cyclo-CCH(O)CHCHCHCH adsorption structure on Ir(211); r2SCAN+rVV10//rev-vdW-DF2 (remark: the same calculation in rev-vdW-DF2 missed its lab check); formation energy relative to H2O(g), CH4(g) and H2(g): 6.27 eV
the gas-phase dissociation HfBr → Hf + Br; B2GP-PLYP-D3(BJ)//ωB97X-D3(BJ) (remark: not checked against measurements; includes a large, rough spin-orbit shift; spin-contaminated; an atom's spin-orbit lowering may be too small); bond dissociation energy D_0: 4.40 eV
elementary step CH2CH* + * → CH2* + CH* on Pt(111); r2SCAN+rVV10//rev-vdW-DF2 (remark: not checked against measurements); reaction energy E_rxn, non-interacting separate adsorbates: -0.17 eV
the reaction Ta(NH)Cl* + H* → Ta(NH)* + HCl* on N-terminated ε-TaN(10-11); rev-vdW-DF2 (remark: this method missed its lab check; freeing the products takes more than this barrier; probably too high; only an estimate, as no saddle converged; a reactant or product has no intact minimum); reaction barrier referenced to the separately adsorbed reactants: 3.05 eV
Sc-doped wurtzite GaN with Sc on 41.7% of cation sites, (0001) film, +3% biaxial strain, Ga28Sc20N48 SQS cell, homogeneous polarization switching via the h-BN-like structure; r2SCAN+rVV10; transition-state volume per cation: 23.46 Å3; transition-state c/a ratio: 1.339; theoretical VBM–CBM gap (at the transition state): 2.08 eV
bare Cu(111), inhibitor layer of trichloro(propyl)silane (bound by Si(nPr)Cl3 → SiC3H7Cl2* + Cl*), 1.48 nm² cell, 0.7 molecules per nm²; r2SCAN+rVV10; workfunction: 4.71 eV
an interstitial O2 molecule in amorphous In-Ga-Zn oxide (In:Ga:Zn = 2:1:3), at a site beside a void where it rests at charge 0 as a triplet O2 molecule, with O bonded to no metal, and O bonded to no metal, Fermi level at the conduction band minimum, against O2 gas; HSE06 (relaxed in HSE06) (remark: a learned potential made the glass; not checked against measurements, and a related check on crystals missed; without dispersion; one site in one model); defect formation energy, q = 0: 0.74 eV; defect formation energy, q = -1: 0.54 eV; defect formation energy, q = -2: -0.07 eV
InN (space group P63mc), Al on In's site at the I2 stacking fault on (0001), charge 0; DFT (r2SCAN); Q_Bader(Al), site nearest the fault plane: 2.48 e; nearest-neighbor distance of Al on the site nearest the fault plane: 1.939 angstrom; net atomic charge of Al from Bader analysis, far from the fault: 2.48 e; nearest-neighbor distance of Al far from the fault: 1.934 angstrom; relaxation volume far from the fault: -12.3 Å3
(101)-oriented alpha-cristobalite SiO2 with 4.9 Q3 Si-OH surface sites per nm², band of the Si-H stretch of SiH2 bonded to two O (2 modes per cell) at the reacting site after the step O-SiH2I* + H2O → O-SiH2(OH)* + HI (earlier: SiH2I2 binds at O-H and loses I as HI), supercell cross-section 1.6 nm²; rev-vdW-DF2 (remark: the product may have lower forms); avg. bond length (stretching bonds): 1.485 angstrom
CdS (space group P63mc, #186), Co_Cd at the (0001) I2 stacking fault, q = 0; DFT (r2SCAN) (remark: not checked against measurements); E_seg at the site nearest the fault plane, negative for binding: -0.015 eV; Δγ per 1% of sites (dilute random solution estimate): -0.6 mJ/m²
TiSi2 (space group Fddd, #70), vacancy-mediated migration of W, substitutional on the Ti site, paired with V_Ti, lattice parameters a < b < c; DFT (r2SCAN) (remark: this method missed its lab check); Ea for diffusion at constant cv: 5.46 eV
amorphous InGaZnO4 of low density (5.53 g/cm³), O atom (bonded to 2 In and 1 Zn; 2.47 Å from the defect) at an O vacancy holding one H (charge -1; as H on metal; the missing O was bonded to 3 In and 1 Zn; nearest metals In at 1.7 Å, Zn at 2.0 Å, In at 2.5 Å, In at 2.7 Å and In at 2.8 Å); DFT (r2SCAN) (remark: not checked against measurements; a learned potential made the glass; it may ionize in a larger cell; metals trap two of the electrons, and in HSE06 such forms are almost never as stable as charge +1; without the cell's charged background, about 0.2 eV higher per unit of positive charge; with the core hole its sign may differ); ΔEB(O 1s, initial state) with respect to the pristine-film O average: -0.64 eV; initial-state O 1s core-level binding energy shift relative to the same atom in the defect-free structure: -0.46 eV
Ag at the Cu(111)/Ti(0001) coincidence interface, areal solute density 1/0.66 nm⁻², commensurate 4:3 surface cells, θ = 30°, ε(Ti) = -0.6%, -0.6%; DFT (r2SCAN) (remark: this method missed its lab check; an idealized interface, with no sites tried inside the Ti; the conductor would break within itself first); Rice-Wang change in cleavage work per impurity atom (negative when embrittling), impurity left on the Ti side of the cleaved interface: -0.48 eV; change in work of separation per area for cleavage that leaves the solute on titanium: -0.12 J/m^2
Co(CH2CHCH)(CO)3* on Co/Si-terminated CoSi(100) precovered with 3.8 CO/nm², cell cross-section 1.56 nm^2; rev-vdW-DF2; shortest interfacial Co–Si bond, adsorbate Co to surface Si: 2.23 angstrom; shortest bond between an Co atom of the adsorbate and an Co atom of the surface: 2.52 angstrom; shortest interfacial C–Co bond, adsorbate C to surface Co: 1.85 angstrom; shortest interfacial C–Si bond, adsorbate C to surface Si: 2.22 angstrom; longest intra-adsorbate Co-C bond length: 2.05 angstrom; maximum C-C bond length within the adsorbate: 1.42 angstrom
anatase TiO2 supercell of 8 formula units with 2 Ti replaced by Ga and 2 Li added interstitially, most stable of the configurations tested, unstressed P-1 structure, axes as in ideal anatase with a ≤ b, single-domain constant-strain values at 0 K; r2SCAN+rVV10 with PBEsol's Born charges and ε∞ (remark: this method missed its lab check); mean static relative permittivity: 51.1; εa(0): 81.1; b-axis static dielectric constant: 47.7; c-axis static dielectric constant: 24.7
hafnon (HfSiO4), missing O atom adjacent to a missing O atom, charge -1, spin 1/2, about C1 symmetry, nucleus: O with 1 Si at 1.70 Å and 2 Hf at 2.09 to 2.22 Å, 4.15 Å from the atom with the most spin; PBEsol on HSE06 geometries (remark: this charge is never the stable one); isotropic ¹⁷O hyperfine constant A_iso: -17.6 MHz; ¹⁷O axial hyperfine parameter b with A∥ = a + 2b: -1.31 MHz; e²qQ/h for ¹⁷O: -2.79 MHz; Voronoi spin population of the atom: 0.012 electrons
O-deficient Sn-doped monoclinic Hf0.5Zr0.5O2 (P21/c), 6.25% of cations replaced by Sn and 1.56% of O sites vacant without charge compensation, relaxed lattice parameters and positions (zero stress), one Hf15Zr15Sn2O63 SQS, no configurational averaging; DFT (r2SCAN) (remark: not checked against measurements); shortest pseudocubic lattice parameter: 5.122 angstrom; middle pseudocubic lattice parameter: 5.205 angstrom; longest pseudocubic axis: 5.317 angstrom
amorphous indium-zinc oxide (1:5 In:Zn), In atom (bonded to 6 O; 3.44 Å from the defect) at interstitial H (charge -1; as a hydroxyl; nearest metals Zn at 2.3 Å, Zn at 2.3 Å, Zn at 2.6 Å, Zn at 2.7 Å and Zn at 2.9 Å); DFT (r2SCAN) (remark: such values missed their lab check, which had only other elements; a learned potential made the glass; it may ionize in a larger cell; metals trap two of the electrons, and in HSE06 such forms are almost never as stable as charge +1); ¹¹⁵In nuclear quadrupole coupling constant (C_Q): 214 MHz; EFG tensor asymmetry: 0.82
β-Si3N4(0001) with 6.0 NH2 and 6.0 NH per nm², Mo atom (in F4H3MoN2; bonded to 4 F and N, and to N of the surface) of the adsorbed product of the step N-MoF5* + N2H4 → N-MoF4(NHNH2)* + HF (earlier: MoF6 binds at N-H and loses F as HF), coverage 0.67 per nm²; r2SCAN ΔSCF on r2SCAN+rVV10 geometries (remark: not checked against measurements; the product may have lower forms; functionals disagree widely; less sure for a transition metal in a compound); initial-state contribution to the Mo 3d5/2 core-level shift relative to Mo bonded to 6 F in gas-phase MoF6: -6.00 eV
Rh (space group Fm-3m), Co on Rh's site; DFT (r2SCAN) (remark: not checked against measurements); solution energy of Co relative to bulk Co: 0.20 eV
clean NiSi(010) (Pnma setting, b the shortest axis), surface Si atom (bonded to 4 Ni, and to C of the adsorbate; level with the adsorbate-free surface's top heavy atom) beside reacted CF3 (split into CF2 (on Si) and F (on Si)), adsorption density 0.89 nm⁻²; r2SCAN on r2SCAN+rVV10 geometries (remark: the thin slab distorts; the surface is metastable, as it has a lower form; other products may be lower); Q_Bader of Si (ground state): 0.91 e; Bader atomic charge q(Si) in the core-hole final state, hole charge counted: 0.01 e
amorphous In-Zn oxide (In:Zn = 1:1), O atom (neighbours Zn at 1.98 Å (which has 4 O), Zn at 2.00 Å (4 O), In at 2.14 Å (6 O), Zn at 2.16 Å (4 O)), defect-free, quenched sample 3, 1 eV broadening, energy scale calibrated to ZnO's measured peak; r2SCAN with a full core hole (remark: such values missed their lab check; a learned potential made the glass); oxygen K-edge photoabsorption onset (defined by σ reaching 0.25 Mb): 531.74 eV; O K-edge XAS centroid (528–548 eV): 538.36 eV; O K-edge XANES peak energy (peak 1 of 3): 533.6 eV; O K-edge absorption peak energy (2nd of 3 peaks): 535.7 eV; photon energy at the 3rd of 3 O K-edge absorption maxima: 539.4 eV
2H-WS2 (space group P63/mmc), Mg on W's site, with the pure elements as reservoirs; hybrid DFT (HSE06) (remark: a hybrid suits this metal reservoir poorly; not checked against measurements); energy of defect formation with the Fermi level at the gap centre: 3.02 eV; preferred defect charge q with the electron chemical potential at mid-gap: -1 e; formation energy E_f of the defect with charge 0 for a Fermi level at the top of the valence band: 3.56 eV; formation energy E_f of the defect with charge -1 for a Fermi level at the top of the valence band: 3.82 eV; formation energy E_f of the defect with charge -2 for a Fermi level at the top of the valence band: 4.77 eV
gas-phase dissociative electron attachment e⁻ + BCl2(OtBu) → BCl(OtBu)⁻ (as loosely held pieces) + Cl; ωB97M-V//ωB97X-D3(BJ) (remark: not checked against measurements); thermochemical threshold at 0 K: 3.75 eV